Computed values

- *RuO₃ → *RuO₂ + *O on CO*-precovered Ru(0001), 7.9 CO* nm⁻², slab cell with a surface area of 1.02 nm²: r2SCAN+rVV10//rev-vdW-DF2 (remark: the same calculation in rev-vdW-DF2 missed its lab check on clean surfaces' barriers; any barrier to entering the layer is left out) energy of the transition state relative to the gas-phase reactant -4.39 eV
- clean TiN (100) facet, MoO2Cl2 adsorbed on a full inhibitor layer of pyridine (bound by pyridine → C5H4N* + ½ H2; 4.5 per nm²), less one molecule per cell,, in-plane cell area 1.78 nm²: transition-state theory on r2SCAN+rVV10 (remark: not checked against measurements; the adsorbed precursor is ionized, so this holds only at about one per cell; with estimated vibrations) Arrhenius activation energy of molecular desorption (400 °C) 1.14 eV, log10 of the prefactor of molecular desorption in s⁻¹ (400 °C) 16.4, log10 of the rate constant of molecular desorption in s⁻¹ (250 °C) 5.4, log10 of the rate constant of molecular desorption in s⁻¹ (400 °C) 7.9, log10 of the rate constant of molecular desorption in s⁻¹ (550 °C) 9.4